| Formula | Case | Method | Remark | Result |
|---|---|---|---|---|
| CHF₃ on Si(100)-(2×1) where every dimer carries one OH on one atom and one H on the other, the OH always on the same side of the row | non-dissociative adsorption, θ = 0.85 nm⁻² | RPBE-D3//r²SCAN+rVV10 | not checked against measurements | adsorption energy (negative if bound) -0.18 eV |
| SiH3(NiPr2) adsorbed on bare monoclinic ZrO2(-111) | coverage 0.75 per nm², intact | rev-vdW-DF2//r²SCAN+rVV10 | not checked against measurements | adsorption energy (negative if bound) -0.87 eV |
| SiH3(NEt2) adsorbed on hydroxylated α-Al2O3(0001), with 15.3 bridging OH per nm² | coverage 0.73 per nm², intact | rev-vdW-DF2//r²SCAN+rVV10 | not checked against measurements | adsorption energy (negative if bound) -0.66 eV |
| HfCl₄ adsorbed at the bare (010) face of β-Ga₂O₃ | non-dissociative adsorption, θ = 0.73 nm⁻² | RPBE-D3//r²SCAN+rVV10 | not checked against measurements; the surface is metastable, as it has a lower form; at best metastable, as a reacted form is lower in r2SCAN+rVV10; a bond of the surface opens | adsorption energy (negative if bound) -2.99 eV |
| GeH₄-adsorbed α-quartz SiO₂ (0001) surface, 9.7 geminal silanol groups/nm² | non-dissociative adsorption, θ = 0.70 nm⁻² | HSE06-D3//r²SCAN+rVV10 | the same calculation in r2SCAN+rVV10 missed its lab check | adsorption energy (negative if bound) -0.23 eV |
| CH₄ adspecies on the Si termination of Mo₅Si₃(110) | - | r²SCAN+rVV10//rev-vdW-DF2 | the same calculation in rev-vdW-DF2 missed its lab check | adsorption energy (negative if bound) -0.16 eV |
| HfCl₄/O-terminated TiN(111), O filling the next N layer, one in three O bearing H | non-dissociative adsorption, θ = 1.08 nm⁻² | r²SCAN+rVV10 | not checked against measurements; an idealized termination | adsorption energy (negative if bound) -1.36 eV |
| HCl on chlorinated r-TiO₂(110) with terminal and bridging Cl densities of 2.6 and 2.6 nm⁻² | non-dissociative adsorption, θ = 0.87 nm⁻² | r²SCAN+rVV10 | not checked against measurements; depends on the slab's thickness | adsorption energy (negative if bound) -0.68 eV |
| AlMe2Cl adsorbed on hydroxylated MgO(111), with 13.1 bridging OH per nm² | coverage 1.09 per nm², intact | HSE06-D3//r²SCAN+rVV10 | not checked against measurements; counts from the monomer, though the vapour can be largely dimers | adsorption energy (negative if bound) -2.28 eV |
| SiH₃OC(CH₃)(CHC(CH₃)(O)) on the (211) surface of rhodium | - | optB88-vdW//rev-vdW-DF2 | the same calculation in rev-vdW-DF2 missed its lab check; a lower, chelated state may have been missed | adsorption energy (negative if bound) -2.43 eV; formation energy (against CH4(g), H2O(g), SiH4(g) and H2(g)) 2.57 eV |
| SiH₄ adsorbed on the clean m-HfO₂(1̄11) surface | non-dissociative adsorption, θ = 0.76 nm⁻² | RPBE-D3//r²SCAN+rVV10 | not checked against measurements; at best metastable, as a reacted form is lower in r2SCAN+rVV10 | adsorption energy (negative if bound) -0.36 eV |
| trimethyl(pyrrolidino)silane adsorbed on Ru(0001), with a quarter layer of O in hcp hollows (2×2) | non-dissociative adsorption, θ = 0.99 nm⁻² | rev-vdW-DF2 | not checked against measurements | adsorption energy (negative if bound) -1.23 eV |